At the rSCAN level, a freestanding sheet of monoclinic Cu2WS2Se2 (P2) (1 ML) shows a calculated VBM–CBM gap of 1.59 eV.